At the r2SCAN+rVV10 level, a nanosheet of 2H-vanadium disulfide (4 layers) shows a net spin moment of 0.32 μB/atom.